1. amorphous Si3N4 surface with 4.3 NH2 nm⁻² and 4.3 NH nm⁻², reaction [CH3O3S]* + MoO2Cl2 → Cl* + [CH3O3S]MoO2Cl at a full inhibitor layer of methanesulfonic acid (bound by MeSO3H + NH2* → CH3SO3* + NH3; 3.4 per nm²), less one molecule per cell,, lateral cell area: 1.16 nm²: r2SCAN+rVV10 (remark: one patch of a glass that a learned potential made; the slab has a lower form) net Bader charge of the reacting Si atom at the TS 3.10 e, net Bader charge of the reacting O atom at the TS -1.44 e, net Bader charge of the reacting Mo atom at the TS 2.50 e, net Bader charge of the reacting Cl atom at the TS -0.69 e
2. α-cristobalite SiO2(101) with 4.9 F per nm², etch step (*O)2SiF2 + HF(g) → (*O)SiF3 + *OH (HF breaking the Si-O back bond; once the site has reacted with 1 HF), 1.63 nm² cell: r2SCAN+rVV10 (remark: charges from the smooth valence density) net Bader charge on the Si atom involved in the reaction at the transition state 3.28 e, net Bader charge on the O atom involved in the reaction at the transition state -1.55 e, net Bader charge on the F atom involved in the reaction at the transition state -0.79 e, net Bader charge on the H atom involved in the reaction at the transition state 0.70 e